Simulation summary

rev-vdW-DF2 predicts that Lu2CCl2 (R-3m) (at 1 GPa) has a volume per atom of 19.6 A^3/atom.